First-principles data

compound  space group  functional  remark  energy of mixing ΔE$_{mix}$ (reference states: In$_5$P$_3$S$_3$ and Tl$_5$P$_3$S$_3$, both in space group Pmm2) [meV/atom]
Tl$_4$InP$_3$S$_3$  Pmm2  B1WC  doubtful: it includes the strain energy of another functional's geometry  8.808